Compound & Space group & Functional & Remark & Heat of formation [eV/atom] \\
\hline
Ca2Ir4InSi3 & P-4m2, #115 & TPSS & doubtful: it includes the strain energy of another functional's geometry & -0.68 \\
Cu2HPSe4 & P1, #1 & SevenNet-0 (machine-learned potential) & - & -0.11 \\
Ti3S5Se & P3m1 & HSE06+D3(BJ) & doubtful: it includes the strain energy of another functional's geometry & -1.35 \\
Ga3BP2Sb2 & Cm, #8 & SG4 & doubtful: it includes the strain energy of another functional's geometry & -0.03 \\
Ca2MgHgSb4 & I-4m2 & r2SCAN & - & -0.65 \\
Zr3Se & Cmcm, #63 & vdW-DF-cx & - & -0.74 \\
Ag2S3 & Fdd2, #43 & PBEsol+D3 & doubtful: it includes the strain energy of another functional's geometry & -0.01 \\
Y2Ge2O7 & P43212 & vdW-DF-cx & doubtful: it includes the strain energy of another functional's geometry & -2.72 \\